Crystal	Space group	experiment	Method	Calculated minimum direct band gap [eV]	Calculated band-gap energy (incl. SOC) [eV]
Bi2GeTe4	R3m	Bi2GeTe4 (R-3m): band gap 0.2 eV (0 K); Bi2GeTe4 (trigonal, R-3m): band gap 0.19 eV	hybrid DFT (HSE06)	0.60	0.00